First-principles data

| Compound | Symmetry | Functional | Average volume per atom [Å³ per atom] |
|---|---|---|---|
| La2InCu | Fm-3m, no. 225 | HSE | 28.9 |
| PdTe5 | P2/m, no. 10 | HISS+SOC | 29.4 |
| Cu2MgO4 | I41/amd, no. 141 | r2SCAN+D4 | 11.1 |
| Ag2Al | C2/c, no. 15 | SevenNet-l3i5 (machine-learned potential) | 17.1 |
| silver zinc tin sulfide | I-42m, no. 121 | GGA-PBEsol | 22.2 |
| MgHfRuCu | F-43m | r²SCAN | 15.8 |
| ZnPbSSe | P-6m2, no. 187 | LDA | 21.2 |
| Na2TlTaSe4 | I-42m, no. 121 | r²SCAN | 28.0 |